Calculated properties

formula  case  method  remark  result
MoOCl4 adsorbed on hydroxylated monoclinic HfO2(-111), with 2.3 terminal OH and 2.3 bridging OH per nm²  coverage 0.76 per nm², intact  RPA+rSE@PBEsol//r2SCAN+rVV10  not checked against measurements; partly dissociated, with a bond stretched by over 18%; a bond of the surface opens  adsorption energy (negative if bound) -2.69 eV
beta-Si₃N₄  Al_Si defect, charge state -1  r²SCAN  -  on-site force constant of Al (softest direction) 24.1 eV/Å²; on-site force constant of Al (intermediate direction) 26.6 eV/Å²; on-site force constant of Al (stiffest direction) 29.4 eV/Å²
[CrF₂(OH)(H₂O)₃] in aqueous solution  octahedral, S = 3/2  B3LYP-D4/C-PCM with no outer waters  -  bond length from Cr to F 1.889 Å; bond length from Cr to hydroxide 1.890 Å; shortest bond length from Cr to water 2.066 Å; longest bond length from Cr to water 2.115 Å
oxidation in water of the germanium–hydrogen bond of GeH(GeH₃)₂-H, a cluster representing germanium, by H₂O₂  single-step oxidation in 1 M etchant, 6 extra water molecules treated explicitly  PBE0-D3(BJ)/SMD//B3LYP-D4  this method missed its lab check; B3LYP-D4 and ωB97M-V disagree, so the saddle may be misplaced; ωB97M-V's barriers for Ge and SiGe are far above those from measured etch rates  Gibbs energy barrier at 25 °C (largest rise from the reactants or any minimum reached first) 127.3 kJ/mol; log10 of the Eyring rate per bond in s⁻¹ (25 °C, 1 mol/L of etchant) -9.5